{"formula": "transition state in the aqueous cleavage of the Ta-O bond of TaO(OH)2-OTaO(OH)2 (a cluster model of Ta2O5) by water (helped by NH3)", "case": "3 further explicit waters, etchant at 1 mol/L, hydrolysis; at this point: Ta-O breaks", "xc": "ωB97M-V/SMD//B3LYP-D4", "Ta-O Wiberg bond order (bond to the leaving group)": 0.03, "intrinsic atomic orbital charge on the central Ta [e]": 1.93, "intrinsic atomic orbital charge on the leaving O [e]": -0.85}
{"formula": "third saddle point along the reaction path for Ta–O bond rupture by H2SO4 in water-solvated TaO(OH)2-OTaO(OH)2 (cluster model for Ta2O5)", "case": "3 further explicit waters, etchant at 1 mol/L, its parts already together, a path on which the metal first binds the new group; at this point: H transfer", "xc": "ωB97M-V/SMD//B3LYP-D4", "Ta-O Wiberg bond order (bond to the leaving group)": 0.28, "intrinsic atomic orbital charge on the central Ta [e]": 1.99, "intrinsic atomic orbital charge on the leaving O [e]": -0.76}